DFT results

| crystal | space group | case | method | remark | electron affinity [eV] |
|---|---|---|---|---|---|
| Na2TlNbO4 | I-42m | (100) surface, 11.8 Å film | r2SCAN | - | 3.26 |
| KHBr2 | P63/mmc | (11-20) surface, 10.2 Å film | PBEsol | - | 2.01 |
| Hf<sub>3</sub>Zr<sub>2</sub>SSe<sub>9</sub> | Cm, no. 8 | 2D sheet, 2L | optB88-vdW | - | 5.38 |
| MgMoO<sub>4</sub> (magnesium molybdate) | C2/c, no. 15 | 2D sheet, 2L | LDA | - | 4.96 |
| AcOBr (actinium oxybromide) | P4/nmm, no. 129 | (101) surface plane, t<sub>film</sub> = 11.1 Å | LDA | - | 1.47 |
| CsLaTe2 | R-3m | (11-20) surface, 14.1 Å film | HSEsol | - | 2.49 |
| MgB<sub>2</sub>C<sub>2</sub>(001) surface | Pnnm, no. 58 | t<sub>film</sub> = 8.3 Å | PBEsol | - | 3.77 |
| YHBrI | P-3m1, no. 164 | 2D sheet, 1L nanosheet | LDA | doubtful | 2.82 |
| CsRb4I5 | Immm | (001) surface, 13.0 Å film | HSE06 | - | 1.50 |
| SrTlO<sub>2</sub>Br(010) surface | P2<sub>1</sub>/m, no. 11 | t<sub>film</sub> = 8.7 Å | TASK | - | 2.44 |
| LiCdPSe4 | I-4 | (100) surface, 6.2 Å film | HSE06 | - | 3.48 |
| SrGe<sub>2</sub>As<sub>2</sub> | R-3m, no. 166 | 2D sheet, 3L | r²SCAN+rVV10 | - | 3.98 |